Simulation summary

Within PET-OMAD-S (machine-learned potential), the (10-10) facet of ZrTaCSn in #164 (11.4 Å thick film) is found to have a surface energy σ of 2.32 J/m^2.
Within DFT (PBEsol), the (001) facet of CoGa2 intermetallic in #63 (6.9 Å thick film) is found to have a surface energy σ of 1.52 J/m^2.
Within DFT (LDA), the (11-20) facet of Sc4NiCu2Ga intermetallic in #166 (11.4 Å thick film) (remark: doubtful: it includes the strain energy of another functional's geometry) is found to have a surface energy σ of 1.53 J/m^2.
The (010) surface of C54 TiGe2 in Fddd (4.3 Å film) was studied in SevenNet-0 (machine-learned potential), where its surface energy σ equals 0.91 J/m^2.
The (100) facet of sodium palladium thallium fluoride (NaPdTl2F6) in #139 (5.9 Å thick film) was studied in DFT (r2SCAN), where its surface energy σ equals 0.35 J/m^2.
Within DFT (PBEsol), the (010) facet of Sc3SiTe2 in #12 (18.0 Å thick film) is found to have a surface energy σ of 1.45 J/m^2.
Within MACE-MPA-0 (machine-learned potential), the (010) surface of Ag2SiTe3 in Cc (19.9 Å film) is found to have a surface energy σ of 0.19 J/m^2.
The (110) surface of BaZrF6 in Cmme (15.8 Å film) was studied in r2SCAN+D3(BJ)-ATM, where its surface energy σ equals 0.46 J/m^2.
Within DFT (PBEsol), the (0001) facet of Ta5W2 intermetallic in #166 (19.5 Å thick film) is found to have a surface energy σ of 3.46 J/m^2.
Within DFT (r2SCAN), the (001) surface of Ta2Pt in I4/mmm (12.7 Å film) is found to have a surface energy σ of 3.45 J/m^2.
Within DFT (r2SCAN), the (110) surface of Nb4CrN5 in I4/m (9.7 Å film) is found to have a surface energy σ of 2.08 J/m^2.
The (010) facet of PdCu4 intermetallic in #12 (5.5 Å thick film) was studied in mBEEF (remark: doubtful: it includes the strain energy of another functional's geometry), where its surface energy σ equals 1.44 J/m^2.
Within HISS, the (100) surface of Ca2AlF8 in C2/m (4.4 Å film) (remark: doubtful: it includes the strain energy of another functional's geometry) is found to have a surface energy σ of 0.57 J/m^2.
Within DFT (PBEsol), the (100) facet of Ag8Al3 intermetallic in #12 (8.8 Å thick film) is found to have a surface energy σ of 1.30 J/m^2.
The (100) facet of SrPd4Bi2 intermetallic in #136 (12.3 Å thick film) was studied in DFT (r2SCAN), where its surface energy σ equals 0.71 J/m^2.
The (001) facet of perovskite BiRhO3 (10.6 Å thick film) was studied in DFT (r2SCAN), where its surface energy σ equals 1.09 J/m^2.
Within DFT (LDA), the (100) facet of LaAgOSe in #129 (8.2 Å thick film) (remark: doubtful: it includes the strain energy of another functional's geometry) is found to have a surface energy σ of 0.93 J/m^2.
Within DFT (r2SCAN), the (110) surface of Zr6N5 in C2/m (13.9 Å film) is found to have a surface energy σ of 2.33 J/m^2.
The (010) facet of scandium hafnium nitride (Sc5HfN6) in #12 (4.7 Å thick film) was studied in hybrid DFT (HSE06) (remark: doubtful: it includes the strain energy of another functional's geometry), where its surface energy σ equals 3.16 J/m^2.
The (110) facet of Ta4MoCr intermetallic in #123 (4.5 Å thick film) was studied in r2SCAN+rVV10, where its surface energy σ equals 3.08 J/m^2.
Within hybrid DFT (HSE06), the (001) facet of Hf2Au8Zn intermetallic in #71 (19.0 Å thick film) (remark: doubtful: it includes the strain energy of another functional's geometry) is found to have a surface energy σ of 1.47 J/m^2.
The (110) facet of HoOH in #216 (3.7 Å thick film) was studied in PBEsol+SOC, where its surface energy σ equals 0.94 J/m^2.
Within DFT (PBEsol), the (11-20) facet of LaCo2 intermetallic in #191 (3.9 Å thick film) is found to have a surface energy σ of 1.68 J/m^2.
The (101) surface of W3B2 in P4/mbm (9.7 Å film) was studied in DFT (r2SCAN), where its surface energy σ equals 3.49 J/m^2.